Calculations on an H atom (of a hydroxyl; nearest O at 0.978 and 1.76 Å; its O has In at 2.05 Å (which has 6 O), In at 2.12 Å (6 O)) at interstitial H (charge +1; as a hydroxyl; nearest metals Ga at 2.3 Å, In at 2.5 Å, Zn at 2.5 Å, In at 2.8 Å and In at 3.4 Å) in non-crystalline InGaZnO4 with r2SCAN (remark: such values missed their lab check, which had only other elements; a learned potential made the glass; includes a lasting rearrangement of the glass) yield a C_Q (e²qQ/h) of ²H of 0.245 MHz and an asymmetry parameter η of the electric field gradient tensor of 0.10. Calculations on the gas-phase dissociation Hf(GeH3)(NMe2)3⁺ → Hf(NMe2)3⁺ + GeH3 with ωB97M-V//ωB97X-D3(BJ) (remark: not checked against measurements) yield a fragmentation energy at 0 K of 0.79 eV. With r²SCAN-D4//ωB97X-D3(BJ), we obtain for gaseous MnCp(CO)2(N2)⁺ (doublet, cation of: dicarbonyl(cyclopentadienyl)(dinitrogen)manganese) a change in electronic energy from doublet to quartet of 0.88 eV and an electronic spin-state splitting E(S=5/2) − E(S=1/2) of 1.54 eV. Calculations on the ligand transfer F* + In(CH3)3 → CH3* + InF(CH3)2, which hands CH3 to a top Hf atom (originally bonded to 6 F) on (100) HfF4 surface (lateral cell area of 1.52 nm²) with transition-state theory on HSE06-D3(BJ)//r²SCAN+rVV10 (remark: r2SCAN+rVV10 missed its lab check on barriers; the products lie above the transition state) yield a common logarithm of the elementary-step rate constant in s⁻¹ at 150 °C, referenced to the adsorbed state of 11.5, a common logarithm of the elementary-step rate constant in s⁻¹ at 250 °C, referenced to the adsorbed state of 11.7 and a common logarithm of the elementary-step rate constant in s⁻¹ at 350 °C, referenced to the adsorbed state of 11.9. With B3LYP-D4/C-PCM with no outer waters, we obtain for the aqueous species Zr(C2H3O2)(OH)2(H2O)5⁺ (dodecahedral, singlet, ligand bound by 1 carboxyl O; ligand, in any protonation state: acetate) an O–H bond length of the H with the most positive partial charge of 0.972 Å, a zero-point energy correction of 526.9 kJ/mol and a coordination number of zirconium of 8. With r2SCAN, we obtain for an O atom (neighbours In at 2.08 Å (which has 5 O), In at 2.09 Å (5 O), Zn at 2.13 Å (3 O), In at 2.45 Å (6 O); 3.12 Å from the defect) at an O vacancy holding two H (charge 0; as two H on metals; the missing O was bonded to 2 In and 2 Zn; nearest metals In at 2.1 Å, Zn at 2.3 Å, In at 2.4 Å, Zn at 2.6 Å and Zn at 3.7 Å) in a-InGaZnO (In:Ga:Zn = 5:1:3) (remark: such values missed their lab check; a learned potential made the glass) a ¹⁷O C_Q of 3.31 MHz and an asymmetry parameter η of the electric field gradient tensor of 0.25. Calculations on the reaction NiCp(NO)(g) + 1/2 Si2H6(g) → NiSi(s) + 4/5 CpH(g) + CO(g) + 1/10 H2(g) + NH3(g) with rev-vdW-DF2 (remark: this method missed its lab check, putting depositions too far uphill) yield a reaction energy (electronic) of -2.90 eV, a Gibbs free energy of reaction at 200 °C and 1 bar partial pressure of each gas of -3.71 eV, a Gibbs free energy of reaction at 300 °C and 1 bar partial pressure of each gas of -3.91 eV and a Gibbs free energy of reaction at 400 °C and 1 bar partial pressure of each gas of -4.10 eV. With rev-vdW-DF2, we obtain for the band of the C-H stretch of CH2 bonded to C and N (the lower in wavenumber of 2 such; 3 modes per cell) at the reacting site after the step N-H* + Hf(NEtMe)4 → N-Hf(NEtMe)3* + HNEtMe on Si(100)-(2×1), with one NH2 and one H on each dimer, and every NH2 on the same side of the row (1.2 nm² cell) (remark: the product may have lower forms) a harmonic band position averaged over modes with intensities as weights of 2810 cm^-1. Calculations on a Ga atom (bonded to 5 O; to 6 O without the defect; 2.59 Å from the defect) at interstitial H (charge -1; as a hydroxyl; nearest metals Ga at 2.4 Å, Ga at 2.6 Å, Zn at 2.6 Å, Zn at 2.8 Å and Zn at 3.0 Å) in a-GaZnO (Ga:Zn = 1:2) with LAK on r²SCAN geometries (remark: such values missed their lab check; a learned potential made the glass; metals trap two of the electrons, and in HSE06 such forms are almost never as stable as charge +1) yield a C_Q(⁷¹Ga) of 12.4 MHz. With r2SCAN, we obtain for a Si dangling bond (backed by two Si and one O) with added O near the interface of Al2O3 on Si(001) (distance from interface 2 0.6 Å, within Si, underside (001) face adjoining Al2O3) (remark: one site in one model; shallow levels aren't counted; a lower structure may be missing; the passivant also bonds to other atoms) a q for all EF within the Si band gap of -1 e. Calculations on a free-standing (111) film of 6 cation layers cut from polar orthorhombic (Pca21) HfO2 (polar axis c, with 1 × (OH⁻ added on the positive face and H⁺ added on the negative face), doped with 1 La for Hf and 1 interstitial H per 45 Å² cell, dopants in the outermost cation layer at the polarization's positive face) with r²SCAN+rVV10 (remark: not checked against measurements; includes a lasting rearrangement of the host) yield an average ECN of La of 6.0, a mean lanthanum bond length ⟨d⟩ of 2.425 Å, an avg. La partial charge (Bader) of 2.19 e, a minimum separation d_min between lanthanum and hydrogen atoms of 4.10 Å and an average bond vector change in regions remote from the dopants of 0.00 Å. With r2SCAN, we obtain for Mg on Hf's site next to Ti on Hf's site in monoclinic HfO2 in P21/c (charge -2) (remark: such values missed their lab check, which had only other elements) an initial-state chemical shift of the hafnium 4f binding energy for one atom 2.7 Å from the centre of the defect, referenced to the perfect lattice of -0.45 eV.